Relaxed structures from a DFT study of these cases:
- HfCl4 adsorbed on a full inhibitor layer of aniline (bound by aniline → C6H6N* + ½ H2; 3.0 per nm²) on bare Rh(111)
- the reaction [C6H6N]* + HfCl4 → Cl* + [C6H6N]HfCl3 at a full inhibitor layer of aniline (bound by aniline → C6H6N* + ½ H2; 3.0 per nm²) on bare Rh(111)
- HfCl4 adsorbed on a full inhibitor layer of aniline (bound by aniline → C6H6N* + ½ H2; 3.0 per nm²), less one molecule per cell, on bare Rh(111)

They can include metastable forms and reference structures, such as a clean host or a free molecule. Learned potentials proposed many of the starting structures, and made any amorphous part.

A slab (C12Cl4H12HfN2Rh64, net moment 7.3 μB), relaxed in r2SCAN+rVV10 with the first 32 atoms held:
95
Lattice="10.7142 0 0 -5.3571 9.2788 0 0 0 25" pbc="T T F"
Rh 0 1.546 6
Rh 2.679 1.546 6
Rh 5.357 1.546 6
Rh 8.036 1.546 6
Rh -1.339 3.866 6
Rh 1.339 3.866 6
Rh 4.018 3.866 6
Rh 6.696 3.866 6
Rh -2.679 6.186 6
Rh 0 6.186 6
Rh 2.679 6.186 6
Rh 5.357 6.186 6
Rh -4.018 8.506 6
Rh -1.339 8.506 6
Rh 1.339 8.506 6
Rh 4.018 8.506 6
Rh 1.339 0.773 8.187
Rh 4.018 0.773 8.187
Rh 6.696 0.773 8.187
Rh 9.375 0.773 8.187
Rh 0 3.093 8.187
Rh 2.679 3.093 8.187
Rh 5.357 3.093 8.187
Rh 8.036 3.093 8.187
Rh -1.339 5.413 8.187
Rh 1.339 5.413 8.187
Rh 4.018 5.413 8.187
Rh 6.696 5.413 8.187
Rh -2.679 7.732 8.187
Rh 0 7.732 8.187
Rh 2.679 7.732 8.187
Rh 5.357 7.732 8.187
Rh 1.343 2.327 10.311
Rh 6.683 2.326 10.334
Rh 9.362 2.327 10.297
Rh 8.027 4.65 10.337
Rh 6.688 6.952 10.34
Rh -5.353 9.271 10.311
Rh -2.669 9.278 10.34
Rh 4.034 2.333 10.365
Rh 0.008 4.65 10.359
Rh 2.673 4.649 10.361
Rh 5.337 4.64 10.38
Rh -1.338 6.944 10.387
Rh 1.35 6.961 10.39
Rh 4.022 6.965 10.404
Rh -0.016 9.264 10.351
Rh 2.682 9.273 10.369
Rh -0.038 1.578 12.397
Rh 2.673 1.56 12.432
Rh 5.354 1.545 12.504
Rh -1.382 3.846 12.467
Rh 6.7 3.827 12.488
Rh 1.324 8.525 12.523
Rh -4.012 8.557 12.503
Rh 8.06 1.584 12.573
Rh 1.28 3.809 12.584
Rh -2.677 6.128 12.575
Rh 0.023 6.216 12.605
Rh 2.707 6.185 12.561
Rh 5.355 6.224 12.564
Rh -1.401 8.47 12.581
Rh 4.016 8.573 12.627
Rh 4.031 3.856 12.699
H -0.119 0.701 14.471
C 5.951 8.208 14.53
N 4.82 9.034 14.535
Cl 5.872 0.416 14.575
C 1.825 3.01 14.595
C 0.913 4.09 14.635
C 1.388 5.445 14.648
C 2.813 5.693 14.65
C 6.913 5.941 14.63
C 5.744 6.777 14.581
C -2.273 7.9 14.626
C -3.439 8.751 14.591
C 3.251 3.223 14.676
C 3.73 4.554 14.735
N 0.442 6.404 14.665
C -2.489 6.47 14.667
H 0.873 7.309 14.846
H 2.054 0.486 14.938
H 1.421 2.06 14.904
H 6.791 4.912 14.948
H -0.108 3.919 14.956
H 3.876 2.426 15.063
H -1.685 5.861 15.055
H 3.101 6.628 15.117
Hf 8.362 0.921 15.24
H 4.693 4.681 15.206
H 4.896 6.491 15.18
H -1.399 8.27 15.152
Cl 7.155 2.862 16.053
Cl -0.575 1.864 16.583
Cl 2.469 8.445 16.749
